{"compound": "W3Zr2Si4", "space_group": "Pnma", "method": "r2SCAN", "avg. Bader vol. (Zr) [Å^3]": 13.6, "avg. Bader vol. (W) [Å^3]": 16.6, "avg. Bader vol. (Si) [Å^3]": 15.8}
{"compound": "CsBaB3H12", "space_group": "P21212", "method": "r2SCAN", "avg. Bader vol. (Cs) [Å^3]": 40.2, "avg. Bader vol. (Ba) [Å^3]": 25.6, "avg. Bader vol. (B) [Å^3]": 3.8, "avg. Bader vol. (H) [Å^3]": 11.1}
{"compound": "Li3Nb4O12", "space_group": "P1", "method": "r2SCAN", "avg. Bader vol. (Li) [Å^3]": 3.1, "avg. Bader vol. (Nb) [Å^3]": 9.1, "avg. Bader vol. (O) [Å^3]": 14.1}
{"compound": "AlV2Sb3", "space_group": "P-4m2", "method": "r2SCAN", "avg. Bader vol. (V) [Å^3]": 12.5, "avg. Bader vol. (Al) [Å^3]": 10.2, "avg. Bader vol. (Sb) [Å^3]": 25.8}
{"compound": "SnY6Ge2Se3", "space_group": "C2/m", "method": "r²SCAN+rVV10", "avg. Bader vol. (Y) [Å^3]": 16.3, "avg. Bader vol. (Sn) [Å^3]": 39.0, "avg. Bader vol. (Ge) [Å^3]": 34.8, "avg. Bader vol. (Se) [Å^3]": 33.4}
{"compound": "AgHfSc4", "space_group": "P4/mmm", "method": "r2SCAN", "avg. Bader vol. (Sc) [Å^3]": 18.2, "avg. Bader vol. (Hf) [Å^3]": 35.5, "avg. Bader vol. (Ag) [Å^3]": 28.9}
{"compound": "Be2AgNaF6", "space_group": "C2/c", "method": "r2SCAN", "avg. Bader vol. (Na) [Å^3]": 7.6, "avg. Bader vol. (Ag) [Å^3]": 19.1, "avg. Bader vol. (Be) [Å^3]": 1.3, "avg. Bader vol. (F) [Å^3]": 14.5}
{"compound": "PtRuNbTa", "space_group": "Pmmm", "method": "r2SCAN", "avg. Bader vol. (Ta) [Å^3]": 13.6, "avg. Bader vol. (Nb) [Å^3]": 13.2, "avg. Bader vol. (Ru) [Å^3]": 17.1, "avg. Bader vol. (Pt) [Å^3]": 19.8}